Calculated properties

At the ωB97X-D3(BJ) level, gaseous SbH2(NHMe)⁺ (doublet, cation of: dihydrido(methylamido)antimony) shows a ZPE correction of 1.819 eV.
According to ωB97X-D3(BJ), gaseous AlMe2(NMe2)⁺ (doublet, cation of: (dimethylamido)dimethylaluminium) has a ZPE correction of 4.162 eV.
According to ωB97X-D3(BJ), gaseous SiH3(CH2Ph)⁺ (doublet, cation of: (benzyl)silane) has a ZPE correction of 3.921 eV.
At the ωB97X-D3(BJ) level, gaseous SeMe(vinyl) (name: methyl(vinyl)selenium) shows a ZPE correction of 2.200 eV.